Calculated properties

rhombohedral InBP₂(11-20) slab [R3m], 7.4 Å slab by LDA → ionization potential 5.2 eV
trigonal AlB₂P₂Sb(11-20) slab [P3m1], 7.2 Å slab by PBE → ionization potential 4.9 eV
monoclinic Bi₃SbSeTe₅(010) slab [Cm], 8.6 Å slab by HSE06 → ionization potential 4.9 eV
tetragonal ordered Hf₀.₅Ti₀.₅O₂(110) slab [I4₁md], 4.7 Å slab by PBEsol → ionization potential 7.8 eV
rhombohedral GeSb₂Te₄ [R3m], nanosheet, 1L nanosheet by HSE06 (remark: doubtful) → ionization potential 4.7 eV
zincblende Si₀.₅Ge₀.₅(110) slab [F-43m], film thickness: 3.9 Å, termination: H by PBE → ionization potential 5.0 eV
AlN(10-10) slab, 10.8 Å slab by r²SCAN → ionization potential 5.8 eV [experiment: AlN (P63mc): ionisation energy 9.5 eV (air-exposed epitaxial film, unchanged after sputter and anneal, synchrotron ARUPS)]
monoclinic ZnGeCl₆ [C2], nanosheet, 2-layer stack by PBEsol+D3(BJ) → ionization potential 7.6 eV